First-principles data

Q: What does r2SCAN molecular dynamics give for the recoil ejection of Al from the surface of uncovered Al(111) substrate (kick 50° from the outward normal at a random open azimuth to the Al atom, which has 9 Al-Al bonds to the surface and is outermost, 0.83 nm² cell at 0 K, one trajectory after a recoil of 6.658 eV)?
A: The normal kinetic energy of the Al atom at 12.02 fs is 2.62 eV, the normal kinetic energy of the Al atom at 24.18 fs is 3.11 eV, the normal kinetic energy of the Al atom at 34.03 fs is 3.41 eV, the normal kinetic energy of the Al atom at 44.16 fs is 3.10 eV, the normal kinetic energy of the Al atom at 54.9 fs is 2.58 eV and the normal kinetic energy of the Al atom at 68.57 fs is 1.94 eV.

Task: estimate the r2SCAN molecular dynamics result for the recoil ejection of Al from the surface of bare α-Al2O3(0001) (kick along the outward normal to the Al atom, which has 3 Al-O bonds to the surface and is outermost, 1.37 nm² cell at 0 K, one trajectory after a recoil of 16.96 eV).
Answer: normal kinetic energy of the Al atom at 4.94 fs 15.75 eV, normal kinetic energy of the Al atom at 10.31 fs 11.73 eV, normal kinetic energy of the Al atom at 15.52 fs 8.61 eV, normal kinetic energy of the Al atom at 23.02 fs 6.09 eV, normal kinetic energy of the Al atom at 31.72 fs 4.49 eV and normal kinetic energy of the Al atom at 40.14 fs 3.36 eV

Q: What does r2SCAN molecular dynamics give for the recoil ejection of Al from the surface of clean (110) surface of NiAl (kick along the outward normal to the Al atom, which has 6 Al-Ni and 4 Al-Al bonds to the surface and is outermost, 0.92 nm² cell at 0 K, one trajectory after a recoil of 6.623 eV)?
A: The normal kinetic energy of the Al atom at 72.89 fs is 1.40 eV and the normal kinetic energy of the Al atom at 87.97 fs is 1.05 eV.